TaNbRu2Cu4 (space group Pmm2) by MACE-MPA-0 (machine-learned potential) -> atomic volume 13.9 Å^3/atom